When an In atom (bonded to 6 O; 3.46 Å from the defect) at interstitial H (charge -1; as H on metal; nearest metals Zn at 1.7 Å, In at 2.0 Å, In at 3.0 Å, Zn at 3.1 Å and In at 3.5 Å) in a-InGaZnO (In:Ga:Zn = 5:1:3) is calculated with r²SCAN (remark: such values missed their lab check, which had only other elements; a learned potential made the glass; usually not the lowest form at this charge), the C_Q(¹¹⁵In) is -139 MHz and the EFG asymmetry parameter η is 0.33.

When an In atom (bonded to 5 O at 2.00 to 2.35 Å) in InGaZnO₄ (amorphous, quench rate = 270 K/ps) (defect-free, quenched sample 3) is calculated with r²SCAN (remark: such values missed their lab check, which had only other elements; a learned potential made the glass; the sign means little, as η is near 1), the C_Q(¹¹⁵In) is 292 MHz and the EFG asymmetry parameter η is 0.98.

We ran LAK on r²SCAN geometries on an In atom (bonded to 5 O; 2.99 Å from the defect) at interstitial H (charge -1; as a hydroxyl; nearest metals Ga at 2.5 Å, In at 2.7 Å, In at 3.0 Å, In at 3.0 Å and In at 3.3 Å) in a-InGaZnO (In:Ga:Zn = 3:1:1) (remark: such values missed their lab check, which had only other elements; a learned potential made the glass; it may ionize in a larger cell; metals trap two of the electrons, and in HSE06 such forms are almost never as stable as charge +1; includes a lasting rearrangement of the glass) and found that its C_Q(¹¹⁵In) is 188 MHz.

We ran LAK on r²SCAN geometries on an In atom (neighbours O at 2.10, 2.13, 2.14, 2.28 and 2.37 Å; H at 1.91 Å; nearest metal Ga at 3.04 Å; 1.91 Å from the defect) at an O vacancy holding one H (charge -1; as H on metal; the missing O was bonded to 3 In and 1 Zn; nearest metals In at 2.2 Å, In at 2.2 Å, Zn at 2.3 Å, In at 2.3 Å and Ga at 3.2 Å) in a-InGaZnO (In:Ga:Zn = 4:2:3) (remark: such values missed their lab check, which had only other elements; a learned potential made the glass; it may ionize in a larger cell; metals trap two of the electrons, and in HSE06 such forms are almost never as stable as charge +1) and found that its C_Q(¹¹⁵In) is 183 MHz and its EFG asymmetry parameter η is 0.52.

When an In atom (bonded to 5 O; 3.54 Å from the defect) at an O vacancy (charge +2; the missing O was bonded to 4 In; nearest metals In at 2.3 Å, In at 2.3 Å, In at 2.5 Å, In at 3.0 Å and In at 3.2 Å) in amorphous indium gallium oxide with an atomic In:Ga ratio of 3:1 is calculated with HSE06 on r²SCAN geometries (remark: such values missed their lab check, which had only other elements; a learned potential made the glass; includes a lasting rearrangement of the glass), the C_Q(¹¹⁵In) is 174 MHz.

When an In atom (with a share of the trapped electrons; neighbours O at 2.15, 2.21, 2.21 and 2.25 Å; nearest metal In at 3.01 Å; 1.31 Å from the defect) at an O vacancy (charge 0; the missing O was bonded to 3 In; nearest metals In at 1.3 Å, In at 1.9 Å, In at 2.6 Å, In at 3.6 Å and Zn at 3.8 Å) in amorphous In-Ga-Zn oxide (In:Ga:Zn = 3:1:2) is calculated with HSE06 on r²SCAN geometries (remark: such values missed their lab check, which had only other elements; a learned potential made the glass), the C_Q(¹¹⁵In) is 119 MHz and the EFG asymmetry parameter η is 0.65.

When an In atom (bonded to 6 O at 2.06 to 2.53 Å) in a-InGaZnO (In:Ga:Zn = 4:1:1) (defect-free, quenched sample 1) is calculated with r²SCAN with semicore states (remark: such values missed their lab check, which had only other elements; a learned potential made the glass), the C_Q(¹¹⁵In) is -144 MHz.

We ran r²SCAN on an In atom (bonded to 5 O; 3.93 Å from the defect) at an O vacancy holding one H (charge -1; as H on metal; the missing O was bonded to 1 In and 3 Zn; nearest metals Ga at 1.5 Å, In at 1.8 Å, Zn at 2.5 Å, Zn at 2.6 Å and Zn at 3.3 Å) in amorphous In-Ga-Zn oxide (In:Ga:Zn = 1:1:4) (remark: such values missed their lab check, which had only other elements; a learned potential made the glass; metals trap two of the electrons, and in HSE06 such forms are almost never as stable as charge +1) and found that its C_Q(¹¹⁵In) is -178 MHz and its EFG asymmetry parameter η is 0.04.

When an In atom (bonded to 6 O at 2.10 to 2.26 Å) (the lower in coupling of 2 such) in a-InGaZnO (In:Ga:Zn = 10:1:1) (defect-free, quenched sample 1) is calculated with r²SCAN with semicore states (remark: such values missed their lab check, which had only other elements; a learned potential made the glass; the sign means little, as η is near 1), the C_Q(¹¹⁵In) is 195 MHz.

We ran LAK on r²SCAN geometries on an In atom (bonded to 4 O at 2.02 to 2.21 Å) in amorphous In-Ga oxide (In:Ga = 2:1) (defect-free, quenched sample 1) (remark: such values missed their lab check, which had only other elements; a learned potential made the glass) and found that its C_Q(¹¹⁵In) is -374 MHz.

We ran HSE06 on r²SCAN geometries on an In atom (bonded to 5 O; 3.89 Å from the defect) at an O vacancy holding two H (charge +2; as one H on metal and a hydroxyl; the missing O was bonded to 1 In, 1 Ga and 2 Zn; nearest metals In at 1.8 Å, Zn at 2.0 Å, Zn at 2.2 Å, Ga at 2.4 Å and Zn at 3.6 Å) in a-InGaZnO (In:Ga:Zn = 2:1:1) (remark: such values missed their lab check, which had only other elements; a learned potential made the glass) and found that its C_Q(¹¹⁵In) is 326 MHz.

When an In atom (bonded to 5 O and 1 H; to 5 O without the defect; 1.88 Å from the defect) at interstitial H (charge -1; as H on metal; nearest metals Zn at 1.7 Å, In at 1.9 Å, Zn at 2.5 Å, Zn at 3.2 Å and In at 3.3 Å) in amorphous indium zinc oxide with an atomic In:Zn ratio of 1:1 is calculated with HSE06 on r²SCAN geometries (remark: such values missed their lab check, which had only other elements; a learned potential made the glass; usually not the lowest form at this charge), the C_Q(¹¹⁵In) is -237 MHz.

When an In atom (bonded to 5 O; 3.84 Å from the defect) at an O vacancy holding one H (charge +1; as H on metal; the missing O was bonded to 3 In and 1 Zn; nearest metals Zn at 2.1 Å, In at 2.1 Å, In at 2.6 Å, In at 3.1 Å and In at 3.2 Å) in amorphous indium zinc oxide with an atomic In:Zn ratio of 1:2 is calculated with LAK on r²SCAN geometries (remark: such values missed their lab check, which had only other elements; a learned potential made the glass; the sign means little, as η is near 1), the C_Q(¹¹⁵In) is -171 MHz.

When an In atom (bonded to 5 O and 1 H; to 6 O without the defect; 2.16 Å from the defect) at an O vacancy holding one H (charge +1; as H on metal; the missing O was bonded to 2 In, 1 Ga and 1 Zn; nearest metals Zn at 1.9 Å, In at 2.2 Å, Ga at 2.4 Å, In at 2.6 Å and Zn at 3.1 Å) in a-InGaZnO (In:Ga:Zn = 2:1:2) is calculated with HSE06 on r²SCAN geometries (remark: such values missed their lab check, which had only other elements; a learned potential made the glass), the C_Q(¹¹⁵In) is 228 MHz.

When an In atom (bonded to 5 O; 3.36 Å from the defect) at an O vacancy (charge 0; the missing O was bonded to 1 In and 2 Ga; nearest metals Ga at 1.3 Å, Ga at 1.6 Å, In at 2.2 Å, In at 3.4 Å and Ga at 3.4 Å) in a-InGaZnO (In:Ga:Zn = 1:4:1) is calculated with HSE06 on r²SCAN geometries (remark: such values missed their lab check, which had only other elements; a learned potential made the glass), the C_Q(¹¹⁵In) is 251 MHz.

When an In atom (bonded to 5 O; 3.72 Å from the defect) at interstitial H (charge +1; as a hydroxyl; nearest metals Ga at 2.3 Å, In at 2.5 Å, Ga at 2.7 Å, Ga at 2.8 Å and In at 3.1 Å) in amorphous In-Ga oxide (In:Ga = 1:2) is calculated with r²SCAN (remark: such values missed their lab check, which had only other elements; a learned potential made the glass), the C_Q(¹¹⁵In) is 353 MHz and the EFG asymmetry parameter η is 0.79.

When an In atom (bonded to 6 O; 3.92 Å from the defect) at an O vacancy (charge 0; the missing O was bonded to 1 In, 1 Ga and 1 Zn; nearest metals Ga at 1.4 Å, Zn at 2.0 Å, In at 2.0 Å, In at 3.3 Å and Zn at 3.4 Å) in amorphous In-Ga-Zn oxide (In:Ga:Zn = 2:3:1) is calculated with HSE06 on r²SCAN geometries (remark: such values missed their lab check, which had only other elements; a learned potential made the glass), the C_Q(¹¹⁵In) is -233 MHz.

When an In atom (bonded to 5 O; 3.33 Å from the defect) at an O vacancy holding two H (charge 0; as two H on metals; the missing O was bonded to 4 In; nearest metals In at 2.1 Å, In at 2.4 Å, In at 2.7 Å, In at 2.8 Å and In at 3.5 Å) in In₂O₃ in the amorphous phase is calculated with LAK on r²SCAN geometries (remark: such values missed their lab check, which had only other elements; a learned potential made the glass; includes a lasting rearrangement of the glass), the C_Q(¹¹⁵In) is -276 MHz.

We ran LAK on r²SCAN geometries on an In atom (bonded to 5 O; 2.27 Å from the defect) at an O vacancy (charge +2; the missing O was bonded to 1 In and 2 Ga; nearest metals Ga at 2.3 Å, In at 2.3 Å, Ga at 2.8 Å, Ga at 3.2 Å and Ga at 3.2 Å) in amorphous In-Ga-Zn oxide (In:Ga:Zn = 1:3:2) (remark: such values missed their lab check, which had only other elements; a learned potential made the glass) and found that its C_Q(¹¹⁵In) is -159 MHz.

We ran HSE06 on r²SCAN geometries on an In atom (bonded to 5 O; to 6 O without the defect; 3.16 Å from the defect) at an O vacancy holding two H (charge +2; as one H on metal and a hydroxyl; the missing O was bonded to 1 In and 3 Ga; nearest metals Ga at 1.9 Å, Ga at 2.2 Å, Ga at 2.3 Å, In at 2.5 Å and Ga at 3.6 Å) in amorphous indium gallium oxide with an atomic In:Ga ratio of 1:5 (remark: such values missed their lab check, which had only other elements; a learned potential made the glass) and found that its C_Q(¹¹⁵In) is 330 MHz.

We ran r²SCAN on an In atom (bonded to 5 O; 2.44 Å from the defect) at interstitial H (charge -1; as a hydroxyl; nearest metals Ga at 2.3 Å, In at 2.4 Å, In at 2.4 Å, Zn at 2.5 Å and Ga at 2.5 Å) in a-InGaZnO (In:Ga:Zn = 2:2:1) (remark: such values missed their lab check, which had only other elements; a learned potential made the glass; it may ionize in a larger cell; metals trap two of the electrons, and in HSE06 such forms are almost never as stable as charge +1; the sign means little, as η is near 1) and found that its C_Q(¹¹⁵In) is 154 MHz and its EFG asymmetry parameter η is 0.93.

When an In atom (bonded to 5 O at 2.07 to 2.20 Å) (the higher in coupling of 2 such) in a-InGaZnO (In:Ga:Zn = 2:1:3) (defect-free, quenched sample 2) is calculated with r²SCAN (remark: such values missed their lab check, which had only other elements; a learned potential made the glass), the C_Q(¹¹⁵In) is 179 MHz and the EFG asymmetry parameter η is 0.66.

We ran HSE06 on r²SCAN geometries on an In atom (bonded to 6 O; 3.01 Å from the defect) at an O vacancy holding two H (charge +2; as one H on metal and a hydroxyl; the missing O was bonded to 4 In and 1 Zn; nearest metals Zn at 2.0 Å, In at 2.3 Å, In at 2.6 Å, In at 2.7 Å and In at 2.8 Å) in amorphous indium zinc oxide with an atomic In:Zn ratio of 5:1 (remark: such values missed their lab check, which had only other elements; a learned potential made the glass) and found that its C_Q(¹¹⁵In) is 199 MHz.

When an In atom (bonded to 5 O; 3.66 Å from the defect) at an O vacancy (charge 0; the missing O was bonded to 1 Ga and 2 Zn; nearest metals Zn at 1.6 Å, Ga at 1.6 Å, Zn at 2.2 Å, Zn at 2.6 Å and Ga at 3.3 Å) in a-InGaZnO (In:Ga:Zn = 1:3:6) is calculated with HSE06 on r²SCAN geometries (remark: such values missed their lab check, which had only other elements; a learned potential made the glass; the sign means little, as η is near 1), the C_Q(¹¹⁵In) is 162 MHz.